Simulation summary

formula & space group & system & theory & remark & result \\
\hline
O1-NiO$_2$ & P$\bar{3}$m1 & Co substituting for Ni (Co$_{\mathrm{Ni}}$), site fraction 1/9 & vdW-DF-cx & doubtful & calculated largest E$_g$ near the Fermi energy 0.493 eV \\
Al$_3$AgMn$_2$ & P4/mmm & neutral Ag antisite on the Al site (Ag$_{\mathrm{Al}}$) (next to 4 Ag, 4 Al and 4 Mn), periodic cell with 24 atoms & HSE06 hybrid DFT & - & electronic density of states near the Fermi level (within about 0.4 eV) 0.291 states/eV per atom; degree of spin polarisation around E$_F$ -24.67 %; net magnetic moment of the simulation cell (spin only) 27.06 μ_B; highest spin magnetic moment among all atomic sites 3.714 μ_B \\
Al$_2$In$_5$Sb$_7$ & P1 & neutral vacancy on the In sublattice (V$_{\mathrm{In}}$) (site 3 of 3), periodic cell with 42 atoms & HSE06 hybrid DFT & doubtful: the k-mesh, or the interpolation on it, may be too coarse & calculated largest E$_g$ near the Fermi energy 0.672 eV \\
HfCuInSeS$_2$ & P2$_1$/m & - & DFT (PBEsol) & - & mean atomic volume 21.7 A^3/atom \\